Computed values

crystal	space group	case	method	average DOS within approximately ±0.2 eV of the Fermi level [states/eV per atom]
CuAl₄	No. 12	10 GPa	DFT-LDA	0.352